Formula & Space group & System & Theory & Remark & Top optical phonon [cm-1] \\
\hline
YLaAg$_4$ & F$\bar{4}$3m, No. 216 & - & DFT (r2SCAN) & without LO-TO splitting & 182 \\
ZrScSi$_2$P$_2$ & P4mm, No. 99 & lattice fixed to that of ScZrSi$_2$As$_2$ & DFT (PBEsol) & without LO-TO splitting & 314 \\
BiF3 & Cmcm & - & r²SCAN+D3(BJ) & without LO-TO splitting & 431 \\
LiRuF6 & P312 & - & DFT (PBEsol) & without LO-TO splitting & 641 \\
Bi$_4$Al$_3$In & P3m1, No. 156 & lattice fixed to that of InAl$_3$Sb$_4$ & SevenNet-l3i5 (machine-learned potential) & without LO-TO splitting & 264 \\
AuTa & P4/nmm, No. 129 & - & EAM (force field) & doubtful: it relaxed to a cell whose proportions differ from the given one's by over 8%; without LO-TO splitting & 138 \\
RuB & P$\bar{6}$m2, No. 187 & +2% equibiaxial strain in (10$\bar{1}$0), other strain components zero & PET-OMAD-S (machine-learned potential) & without LO-TO splitting & 526 \\
PbSn$_4$ & I4/m, No. 87 & - & PET-OMat-S (machine-learned potential) & without LO-TO splitting & 84 \\
Pb2Zn2SSe3 & R3m & on the lattice of Hg2Zn2SSe3 & MACE-MPA-0 (machine-learned potential) & without LO-TO splitting & 251 \\
In4Ga2P3As3 & P3m1 & at 4 GPa & PET-OMat-S (machine-learned potential) & without LO-TO splitting & 366 \\
SnBr$_2$I$_2$ & C2/c, No. 15 & under 4.5 GPa & r²SCAN+D3(BJ) & without LO-TO splitting & 272 \\
In2GaAl2Sb5 & Imm2 & - & DFT (r2SCAN) & without LO-TO splitting & 323 \\
HfCo$_2$Si$_2$ & I4/mmm, No. 139 & under biaxial strain of +1% in the (110) plane & PET-OMat-S (machine-learned potential) & without LO-TO splitting & 492 \\
Ag$_2$Ba$_2$SeTeF$_2$ & P4mm, No. 99 & under biaxial strain of -1.5% in the (100) plane & DFT (PBEsol) & without LO-TO splitting & 256 \\
VRuPtAu & Pmmm & +3% biaxial strain in the (100) plane, other dimensions held & DFT (PBEsol) & without LO-TO splitting & 198 \\
BiScO$_2$I$_2$ & P4mm, No. 99 & - & HSE06+D3(BJ) & without LO-TO splitting & 508 \\